Simulation summary

## orthorhombic ScGa (space group Cmmm)
r2SCAN results
formation energy: -0.65 eV atom⁻¹

## SrIn2SnCl6 (space group R3)
r²SCAN+rVV10 results
formation energy: -1.58 eV atom⁻¹

## monoclinic TlCl<sub>4</sub> (space group C2/m)
r²SCAN+rVV10 results
formation energy: -0.76 eV atom⁻¹

## monoclinic Y<sub>2</sub>CrMnSi<sub>2</sub>C (space group Cm)
r2SCAN results
formation energy: -0.62 eV atom⁻¹

## AgAu2Cd4 (space group R-3m)
r2SCAN results
formation energy: -0.18 eV atom⁻¹

## trigonal CaMgAu<sub>2</sub>Al<sub>2</sub> (space group P-3m1)
r2SCAN results
formation energy: -0.62 eV atom⁻¹

## tetragonal Yb<sub>7</sub>Ni<sub>4</sub>Sn<sub>13</sub> (space group P4/m)
r2SCAN results
formation energy: -0.56 eV atom⁻¹

## monoclinic PrRuSi<sub>2</sub> (space group P2<sub>1</sub>/m)
r2SCAN results
formation energy: -0.88 eV atom⁻¹

## MgZn2-type BaMg<sub>2</sub>
r2SCAN results
formation energy: -0.10 eV atom⁻¹
experimental value: formation enthalpy = -6.4 kJ/mol, or -0.022 eV/atom (MgZn2 type (C14), 298 K)

## hexagonal Nb<sub>4</sub>ZnGeC<sub>2</sub> (space group P-6m2)
r2SCAN results
formation energy: -0.50 eV atom⁻¹

## CsC2N2I3 (space group Pmmn)
r²SCAN+rVV10 results
formation energy: -0.03 eV atom⁻¹

## triclinic C<sub>10</sub>H<sub>8</sub>F<sub>3</sub>LiN<sub>4</sub>O (space group P-1)
r²SCAN+rVV10 results
formation energy: -0.39 eV atom⁻¹

## Lu3TaO7 (space group Pnma)
r2SCAN results
formation energy: -3.65 eV atom⁻¹

## FrNp2O6 (space group P-1)
r²SCAN+U results
formation energy: -2.95 eV atom⁻¹

## Rb2ZnNiF6 (space group Fm-3m)
r²SCAN+U results
formation energy: -2.74 eV atom⁻¹

## tetragonal MgCrAu<sub>14</sub> (space group P4/mmm)
r2SCAN results
formation energy: -0.12 eV atom⁻¹

## tetragonal NiRhIrPt (space group P4mm)
r2SCAN results
formation energy: -0.04 eV atom⁻¹

## triclinic C<sub>24</sub>H<sub>24</sub>MnN<sub>6</sub>O<sub>4</sub> (space group P-1)
r²SCAN+rVV10 results
formation energy: -0.20 eV atom⁻¹

## orthorhombic ZrAuZnSn (space group Pmmm)
r2SCAN results
formation energy: -0.42 eV atom⁻¹

## C4H6N11NaO2 (space group C2/c)
r²SCAN+rVV10 results
formation energy: -0.16 eV atom⁻¹

## C13H17FO3S (space group P21)
r²SCAN+rVV10 results
formation energy: -0.30 eV atom⁻¹

## Nb4SnC2Se (space group P-6m2)
r2SCAN results
formation energy: -0.63 eV atom⁻¹

## Ba2Zn3Ga2 (space group C2/m)
r2SCAN results
formation energy: -0.32 eV atom⁻¹

## AuInCrTe3 (space group Cmcm)
r²SCAN+rVV10 results
formation energy: -0.28 eV atom⁻¹

## orthorhombic Sr<sub>2</sub>GaSi (space group Amm2)
r2SCAN results
formation energy: -0.54 eV atom⁻¹

## triclinic Rh<sub>7</sub>Ir<sub>4</sub>Pt (space group P-1)
r2SCAN results
formation energy: -0.03 eV atom⁻¹

## triclinic Mg<sub>3</sub>V<sub>5</sub>O<sub>4</sub>(BO<sub>3</sub>)<sub>4</sub> (space group P1)
r²SCAN+U results
formation energy: -2.73 eV atom⁻¹

## tetragonal Y<sub>2</sub>Ag<sub>3</sub>AuAl<sub>4</sub> (space group P-4m2)
r2SCAN results
formation energy: -0.44 eV atom⁻¹

## orthorhombic Li<sub>3</sub>Pd<sub>2</sub>Sn (space group Fddd)
r2SCAN results
formation energy: -0.53 eV atom⁻¹

## C3MnSc2 (space group Pbam, no. 55)
r2SCAN results
formation energy: -0.47 eV atom⁻¹

## Pt6AuGa (space group P4/mmm)
r2SCAN results
formation energy: -0.18 eV atom⁻¹

## rhombohedral LaSc<sub>2</sub>Pd<sub>4</sub>Zn (space group R-3m)
r2SCAN results
formation energy: -0.78 eV atom⁻¹